[PBEsol] α-cristobalite SiO2(101) with 4.9 single silanols per nm², band of the bend of OH bonded to Hf and Si (one mode per cell) at the reacting site before the step O-HfI3* + H2S → O-HfI2(SH)* + HI (earlier: HfI4 binds at O-H and loses I as HI), 1.6 nm² cell (remark: such values missed their lab check in r2SCAN+rVV10): harmonic wavenumber = 1166 cm-1